First-principles data

[phonons alone in r²SCAN, at 300 K] MAX-phase Ti2GaC: mean free path of electrons at 300 K in r2SCAN = 11.7 nm